1. Be₂CGa (P-3m1, No. 164): r2SCAN formation energy from the elements 0.13 eV per atom
2. cubic NiO₆OsSr₂: r2SCAN formation energy from the elements -2.08 eV per atom
3. C15 Co₂Ti: PBE formation energy from the elements -0.31 eV per atom
4. AgSrScSe3 (Cmcm): r2SCAN+rVV10 formation energy from the elements -1.61 eV per atom